First-principles data

| compound | space group | theory | remark | enthalpy of formation [eV per atom] |
|---|---|---|---|---|
| MgZn3S2Se2 | R3m | WC | - | -0.8 |
| Tl4H3F | I4/mmm | r²SCAN+SOC | - | 0.0 |
| KLu2F7 | Cmmm | MS-PBEl | - | -3.7 |
| Ga2Se2Te | Immm | hybrid DFT (HSE06) | - | -0.3 |
| SnGe3Se3Te | Pm | rVV10 | - | -0.2 |
| CsTlI2 | R3m | DFT (r2SCAN) | - | -1.4 |
| barium indate (Ba2In2O5) | I-42m | r²SCAN+D3(BJ) | - | -2.3 |
| Sr2Mn2OS2F2 | I4/mmm | DFT (r2SCAN) | - | -2.6 |
| NbIrTiAl | F-43m | PET-OMat-S (machine-learned potential) | not the ground state | -0.4 |
| ZrNbAs2 | P-6m2 | DFT (r2SCAN) | - | -0.9 |
| ZrIrPdAl | F-43m | DFT-PBEsol | - | -0.8 |
| Ti4O2PSe | P-6m2 | hybrid DFT (HSE06) | doubtful: it includes the strain energy of another functional's geometry | -1.7 |
| TiAs2O6ClF | P3 | SevenNet-l3i5+D3(BJ) (machine-learned potential) | - | -1.7 |
| AuRhO2 | P6_3/mmc | DFT (LDA) | - | -0.8 |
| CdIn2PbO6 | R3 | hybrid DFT (HSE06) | - | -1.3 |
| Zr5TiSn2 | I4/mmm | PET-OMat-S (machine-learned potential) | - | -0.3 |
| Mg3NbSbO8 | R3m | DFT-PBEsol | - | -2.3 |
| YMgAl | P-62m | DFT-PBEsol | - | -0.2 |
| MgRhGa | P-62m | hybrid DFT (HSE06) | doubtful: it includes the strain energy of another functional's geometry | -0.6 |
| MgHg3Se4 | Pm-3m | DFT-PBEsol | - | -0.4 |
| Sb2O2S | Pnnm | BLYP | doubtful: it includes the strain energy of another functional's geometry | -0.8 |
| SnSiO4 | C2221 | SevenNet-0+D3(BJ) (machine-learned potential) | - | -2.1 |
| Y5In | P4/mmm | optB88-vdW | - | -0.2 |
| Ru3Ti2Al | P-3m1 | PET-OMAD-S (machine-learned potential) | - | -0.8 |
| MnCo2S4 | P-1 | DFT (r2SCAN) | not the ground state; doubtful: it relaxed to a cell whose proportions differ from the given one's by over 8% | -0.7 |
| CaCu2Sn2 | C2/m | BLYP | - | -0.3 |
| stannite-type copper zinc silicon sulfide | - | DFT-PBEsol | - | -0.6 |
| Pt3B2 | R-3c | DFT-PBEsol | - | -0.2 |
| Hg3ZnS3Te | R3m | PET-MAD-S 1.6 (machine-learned potential) | - | -0.4 |
| InFeB2O6 | R-3 | DFT-PBEsol | not the ground state | -1.9 |
| TlHBr2 | I4/mcm | DFT-PBEsol | - | -0.7 |
| Mg2CdZnO4 | P-4m2 | BLYP | - | -2.1 |